[rev-vdW-DF2] dissociation step *CH3NC(CH3)(O)NCH3 → *CH3NC(CH3)O + *CH3N on the (10-11) facet of Ru: TS N···C distance (bond cleavage) = 2.02 angstrom, imaginary frequency of the transition state (magnitude, rigid slab) = 378 cm⁻¹, net Bader charge of the adsorbate at the transition state = -1.06 e, ZPE correction to Ea,fwd = -0.09 eV
[rev-vdW-DF2] elementary step CH3CH(O)CH2N(CH2)CH2* → CH3CH(O)CH2NCH2* + CH2* on Ni-terminated δ-phase Ni2Si(100) (b < a < c setting): TS N···C distance (bond cleavage) = 2.06 angstrom, imaginary frequency of the transition state (magnitude, rigid slab) = 397 cm⁻¹, net Bader charge of the adsorbate at the transition state = -1.18 e, ZPE correction to Ea,fwd = -0.13 eV